tetragonal P42/nmc Hf0.5Zr0.5O2 with Te substituting 3.12% of the cations, relaxed lattice parameters and positions (zero stress), one Zr16Hf15TeO64 SQS, no configurational averaging by r²SCAN+rVV10 (remark: not checked against measurements) -> shortest pseudocubic lattice parameter 5.077 Å, pseudocubic lattice parameter bpc, with apc ≤ bpc ≤ cpc 5.078 Å, longest pseudocubic lattice parameter 5.202 Å
P42/nmc-phase HfO2 with 1.56% O-site vacancies left uncompensated, Hf32O63 supercell, cell shape and volume relaxed to zero stress by PBEsol (remark: not checked against measurements) -> shortest pseudocubic lattice parameter 5.042 Å, pseudocubic lattice parameter bpc, with apc ≤ bpc ≤ cpc 5.042 Å, longest pseudocubic lattice parameter 5.163 Å
tetragonal (P42/nmc) ZrO2:Er with Er at a cation-site fraction of 6.25% and compensating V_O at an O-site fraction of 1.56%, on a (001) polar-phase template at +2% epitaxial strain, in its own energetically favored orientation, one Zr30Er2O63 quasirandom configuration by r²SCAN+rVV10 (remark: not checked against measurements; the tetragonal cell is distorted, and is tetragonal only on average) -> shortest pseudocubic lattice parameter 5.096 Å, pseudocubic lattice parameter bpc, with apc ≤ bpc ≤ cpc 5.177 Å, longest pseudocubic lattice parameter 5.385 Å
monoclinic (P21/c) Hf0.5Zr0.5O2 with Gd on 6.25% of the cation sites, Ti on 3.12% of the cation sites and compensating vacancies on 1.56% of the O sites, stress-free, one quasi-random Zr15Hf14Gd2TiO63 cell by PBEsol (remark: not checked against measurements) -> shortest pseudocubic lattice parameter 5.144 Å, pseudocubic lattice parameter bpc, with apc ≤ bpc ≤ cpc 5.203 Å, longest pseudocubic lattice parameter 5.291 Å
tetragonal polymorph of ZrO2 (P42/nmc) with 3.12% of its cation sites taken by Y and 3.12% by Nb, relaxed lattice parameters and positions (zero stress), one Zr30YNbO64 SQS, no configurational averaging by HSE06 (remark: not checked against measurements) -> shortest pseudocubic lattice parameter 5.079 Å, pseudocubic lattice parameter bpc, with apc ≤ bpc ≤ cpc 5.083 Å, longest pseudocubic lattice parameter 5.208 Å
monoclinic (P21/c) ZrO2 with Y on 12.5% of the cation sites and compensating vacancies on 3.12% of the O sites, with the dopants clustered on neighbouring sites, Zr28Y4O62 supercell, cell shape and volume relaxed to zero stress by r²SCAN+rVV10 -> shortest pseudocubic lattice parameter 5.191 Å, pseudocubic lattice parameter bpc, with apc ≤ bpc ≤ cpc 5.226 Å, longest pseudocubic lattice parameter 5.347 Å
O-deficient, N-doped tetragonal ZrO2 (P42/nmc) with 3.12% N on anion sites and 1.56% compensating vacancies on O sites, Zr32O61N2 cell, energetically most favorable orientation of this phase when held to the polar phase's (001) plane at -2% equibiaxial strain by r2SCAN (remark: not checked against measurements) -> shortest pseudocubic lattice parameter 4.973 Å, pseudocubic lattice parameter bpc, with apc ≤ bpc ≤ cpc 5.176 Å, longest pseudocubic lattice parameter 5.227 Å
monoclinic (P21/c) Hf0.5Zr0.5O2 with Pb on 9.38% of the cation sites and compensating vacancies on 4.69% of the O sites, stress-free, one quasi-random Zr15Hf14Pb3O61 cell by r2SCAN (remark: not checked against measurements) -> shortest pseudocubic lattice parameter 5.184 Å, pseudocubic lattice parameter bpc, with apc ≤ bpc ≤ cpc 5.189 Å, longest pseudocubic lattice parameter 5.358 Å